DFT results

Calculations on substitutional niobium on the germanium site (Nb_Ge) (site 2 of 2) in α-Ge3N4 (1 out of 12) with HSE (remark: doubtful: it includes the strain energy of another functional's geometry) yield an energy of substitution of -0.18 eV.
With HSEsol, we obtain for substitutional oxygen on the sulfur site (O_S) in a sheet of BiSF (8.33% O doping) (remark: doubtful) an E_vac − E_CBM of 4.96 eV.
With GGA-PBEsol, we obtain for Al4Ru5W (space group P4/mmm) an atomic volume of 13.5 Å³/atom.
Calculations on NbTaAs2 (space group Imm2) (-2.4% (001) epitaxial strain, {001} in tetragonal indexing) with HSE yield a computed gap between the highest occupied and lowest unoccupied levels of 0.000 eV.
Calculations on a neutral selenium self-interstitial (Se_i) in HgCd2Se3 (space group Cm) (30-atom supercell) with HSE yield a computed maximum bandgap in the neighbourhood of the Fermi energy of 0.913 eV and a computed gap between the highest occupied and lowest unoccupied levels of 0.913 eV.
With r²SCAN, we obtain for Fe2Mn5Cr (space group I4/mmm) (remark: doubtful: the cell may not be fully relaxed) a density of states N(E) averaged over approximately EF ± 0.4 eV of 0.947 states/eV per atom.
Calculations on substitutional platinum on the aluminum site (Pt_Al) (site 2 of 2) in D022 Al3Ti (1 out of 27) with r²SCAN yield an energy of substitution of -0.85 eV.
With TM, we obtain for SrAs2SeS3 (space group P1) (remark: doubtful) a direction-averaged hole mass mh (harmonic mean) of 1.127 m_0.